DFT results

F-terminated monoclinic HfO2(001) (7.6 bridging F/nm²), surface Hf atom (bonded to 4 O and 2 F, and to Cl of the adsorbate; 0.9 Å below the adsorbate-free surface's top heavy atom) beside reacted SiMe3Cl (split into C3H9Si (on O) and Cl (on Hf)), at a coverage of 0.95/nm²
functional: r²SCAN on r²SCAN+rVV10 geometries
remark: one of several forms of this termination; the surface is metastable, as it has a lower form; other products may be lower
ground-state Bader charge of Hf: 2.67 e
Bader atomic charge q(Hf) in the core-hole final state, hole charge counted: 2.79 e